{"compound": "interstitial W in amorphous LaAlO3", "system": "in the +6 charge state, mean over the most stable site of each cell", "method": "DFT-r2SCAN", "remark": "a learned potential made the glass", "W Bader charge [e]": 3.09, "spin moment of the whole cell (N↑ − N↓) [μ_B]": 0.0}
{"compound": "amorphous InZnO_x (In/Zn = 5/1)", "system": "O atom (bonded to 4 In; 2.52 Å from the defect) at interstitial H (charge -1; as H on metal; nearest metals In at 1.8 Å, In at 2.3 Å, In at 2.5 Å, In at 3.1 Å and In at 3.1 Å)", "method": "LAK on r²SCAN geometries", "remark": "such values missed their lab check; a learned potential made the glass; usually not the lowest form at this charge; includes a lasting rearrangement of the glass", "¹⁷O quadrupole coupling constant (C_Q) [MHz]": -1.31}